{"formula": "one-dimensional long-period superstructure PdCu3", "sg": "P4/mmm", "xc": "r²SCAN", "Bader partial charge averaged over Pd sites [e]": -0.40, "Bader partial charge averaged over Cu sites [e]": 0.13}
{"formula": "Y2NiIr3Ge4", "sg": "P-4m2, no. 115", "xc": "r²SCAN", "Y-site V_zz [×10²¹ V/m²]": 4.29, "Y quadrupolar asymmetry parameter η_Q": 0.29, "Ni-site V_zz [×10²¹ V/m²]": -2.79, "Ni quadrupolar asymmetry parameter η_Q": 0.00, "magnitude of the Ni quadrupole coupling constant [MHz]": 10.9, "highest nuclear quadrupole resonance frequency of nickel [MHz]": 5.46}
{"formula": "Rh3Pt4Zn2", "sg": "C2/m", "xc": "r²SCAN", "shortest Rh–Zn bond length [Å]": 2.68, "shortest Rh–Pt bond length [Å]": 2.71}
{"formula": "Hf4GaC2Sb", "sg": "P-6m2, no. 187", "case": "121Sb Mössbauer parameters", "xc": "r²SCAN", "δ(Sb) relative to InSb [mm/s]": 0.32, "Sb Mössbauer quadrupole coupling constant e²qQ [mm/s]": 8.51, "Sb-site V_zz [×10²¹ V/m²]": -19.4, "Sb quadrupolar asymmetry parameter η_Q": 0.00}
{"formula": "ScNi6P4", "sg": "P-6m2", "xc": "r²SCAN", "formation energy per atom [eV per atom]": -0.72}
{"formula": "Zr2Zn7", "sg": "R-3m, no. 166", "xc": "r²SCAN", "partial DOS of Zr 4d states at E_F per eV and Zr atom": 1.51, "partial DOS of Zn 3d states at E_F per eV and Zn atom": 0.013}
{"formula": "LaRhPdSn", "sg": "P-6m2, no. 187", "xc": "r²SCAN", "electron occupation of the 4d subshell per palladium atom": 9.3, "occupied Pd 4d band centre relative to E_F [eV]": -3.30, "electron occupation of the 5s subshell per tin atom": 1.3, "occupied Sn 5s band centre relative to E_F [eV]": -8.04, "electron occupation of the 5p subshell per tin atom": 2.7, "occupied Sn 5p band centre relative to E_F [eV]": -3.11}
{"formula": "Fe6B2P", "sg": "Immm, no. 71", "xc": "r²SCAN", "net magnetic moment μ [μB/atom]": 1.50}
{"formula": "Zr11Pt4Zn9", "sg": "Cmmm, no. 65", "xc": "r²SCAN", "Bader partial charge averaged over Zr sites [e]": 1.36, "Bader partial charge averaged over Pt sites [e]": -1.95, "Bader partial charge averaged over Zn sites [e]": -0.79}
{"formula": "Mg2Pt4AlSi3", "sg": "P-4m2, no. 115", "xc": "r²SCAN", "remark": "elastically unstable", "C11 [GPa]": 151, "C12 [GPa]": 154, "C13 [GPa]": 131, "C33 [GPa]": 252, "C44 [GPa]": 21.4, "C66 [GPa]": 59.6}
{"formula": "Zr6SbN", "sg": "R-3, no. 148", "xc": "r²SCAN", "mean atomic volume [Å³/atom]": 20.4}
{"formula": "Cu2AgAl", "sg": "Pmmn, no. 59", "xc": "r²SCAN", "absorption cross section per particle volume (C_abs/V) for a small sphere immersed in water, 400 to 700 nm [μm²/μm³]": 28, "absorption cross section per particle volume (C_abs/V) for a small sphere immersed in water, 700 to 1350 nm [μm²/μm³]": 1.7}
{"formula": "TaNb3Ga2B2", "sg": "P3m1, no. 156", "xc": "r²SCAN", "Bader partial charge averaged over Ta sites [e]": 1.24, "Bader partial charge averaged over Nb sites [e]": 1.17, "Bader partial charge averaged over Ga sites [e]": -0.70, "Bader partial charge averaged over B sites [e]": -1.68}
{"formula": "Ac3Bi2Te", "sg": "Immm", "xc": "r2SCAN+rVV10", "Fermi-level density of states [per eV per atom]": 0.33}
{"formula": "Rb2Tl3InBr6", "sg": "C2/m", "xc": "r2SCAN+rVV10", "occupied In 5s band center relative to the valence band maximum [eV]": -2.49, "electron occupation of the 5p subshell per indium atom": 0.8, "electron occupation of the 4p subshell per bromine atom": 5.5, "occupied Br 4p band center relative to the valence band maximum [eV]": -2.19}
{"formula": "NaHSeO4", "sg": "P21/c", "xc": "r²SCAN", "C44 [GPa]": 21.3, "C55 [GPa]": 14.9, "C66 [GPa]": 21.8, "C15 [GPa]": 0.4, "C25 [GPa]": 1.9, "C35 [GPa]": 1.8}
{"formula": "RhPdPt2", "sg": "R-3m, no. 166", "xc": "r²SCAN", "total DOS at the Fermi energy calculated with SOC [per eV per atom]": 1.22}
{"formula": "SrAg2ZnGa", "sg": "Imm2", "xc": "r²SCAN", "Fermi-level density of states [per eV per atom]": 0.40}
{"formula": "Y2Zn5Si", "sg": "Cmcm, no. 63", "xc": "r²SCAN", "real part of the relative permittivity at 633 nm": -2.0, "optical dielectric constant (imaginary part, 633 nm)": 23}
{"formula": "Ba3Er2Cu2PtO10", "sg": "C2/m, no. 12", "xc": "r2SCAN+U", "Cu-site V_zz [×10²¹ V/m²]": -8.67, "Cu quadrupolar asymmetry parameter η_Q": 0.23, "magnitude of the Cu quadrupole coupling constant [MHz]": 46.1, "highest nuclear quadrupole resonance frequency of copper [MHz]": 23.3}
{"formula": "NiRuF6", "sg": "R-3", "xc": "r2SCAN+U", "shear elastic modulus [GPa]": 31.5, "Young's modulus E [GPa]": 75.3, "transverse contraction ratio": 0.20, "D_calc [g/cm^3]": 4.70, "bulk modulus [GPa]": 38.0, "universal anisotropic index": 2.5}
{"formula": "Ba5Sb9", "sg": "Fdd2", "case": "121Sb Mössbauer spectrum", "xc": "r2SCAN+rVV10", "average isomer shift relative to InSb [mm/s]": -0.57}
{"formula": "Tl-1212 TlSr2CaCu2O7", "xc": "r²SCAN", "remark": "metallic, and in good metals electrons carry most of the heat", "Pugh's ratio B/G": 1.94, "longitudinal speed of sound [km s⁻¹]": 5.77, "transverse elastic wave velocity v_t [km s⁻¹]": 3.19, "Debye velocity [km s⁻¹]": 3.56, "characteristic Debye temperature Θ [K]": 450, "minimum lattice contribution to the thermal conductivity [W m⁻¹ K⁻¹]": 1.2}
{"formula": "Ca3Al2Si3", "sg": "Cmcm", "xc": "r²SCAN", "formation energy per atom [eV per atom]": -0.40}
{"formula": "CsRb2Bi2Cl9", "sg": "P-3m1", "xc": "r2SCAN+rVV10", "electron occupation of the 5p subshell per cesium atom": 6.0, "occupied Cs 5p band center relative to the valence band maximum [eV]": -7.01, "electron occupation of the 4p subshell per rubidium atom": 6.0, "occupied Rb 4p band center relative to the valence band maximum [eV]": -9.78, "electron occupation of the 6s subshell per bismuth atom": 2.0, "occupied Bi 6s band center relative to the valence band maximum [eV]": -9.15}
{"formula": "K3NiH5", "sg": "P4/mbm, no. 127", "xc": "r²SCAN", "basal-plane hole effective mass [m0]": 30, "c-axis hole mass m_h,c [m0]": 26}
{"formula": "Sc8As3PS3", "sg": "R-3m, no. 166", "xc": "r²SCAN", "real part of the relative permittivity at 633 nm": 4.6, "optical dielectric constant (imaginary part, 633 nm)": 6.1}
{"formula": "CsNaPtBi2", "sg": "Cmcm, no. 63", "xc": "r2SCAN+rVV10 shifted to the HSE06 gap", "calculated energy difference ΔE (absorption onset minus band gap) [eV]": 0.36, "direct absorption edge (α = 10 μm⁻¹) [eV]": 1.21, "linear absorption coefficient (direct transitions, 589 nm) [per μm]": 59, "ideal solar cell efficiency η (thickness L = 0.5 μm, direct absorption) [%]": 18.0}
{"formula": "SnBr4", "sg": "P2_1/c, no. 14", "xc": "r2SCAN+rVV10", "avg. Bader vol. (Sn) [Å^3]": 18.4, "avg. Bader vol. (Br) [Å^3]": 39.6}
{"formula": "Tl2MnCl6", "sg": "Fm-3m, no. 225", "xc": "r2SCAN with spin–orbit coupling", "anisotropy constant K [MJ/m³]": -0.0056, "magnetic anisotropy energy (MAE) [meV per magnetic atom]": -0.0078}
{"formula": "BaSrAu", "sg": "I4mm, no. 107", "xc": "r2SCAN+rVV10", "Bader partial charge averaged over Ba sites [e]": 0.89, "Bader partial charge averaged over Sr sites [e]": 0.83, "Bader partial charge averaged over Au sites [e]": -1.72}
{"formula": "Ca2Ni4PtAs3", "sg": "P-4m2, no. 115", "xc": "r²SCAN", "shortest Ni–As bond length [Å]": 2.29, "shortest Ni–Pt bond length [Å]": 2.44, "shortest Ca–Ni bond length [Å]": 3.07}